| Formula | Symmetry | System | Method | Result |
|---|---|---|---|---|
| TaWN₂ (tantalum tungsten nitride) | Pc | - | PBEsol | formation energy from the elements -0.82 eV atom⁻¹ |
| Pd₂NiTe₂ (palladium nickel telluride) | Ibam | (0 1 0) slab, 5.6 Å film | r2SCAN | surface energy γ 0.26 J/m² |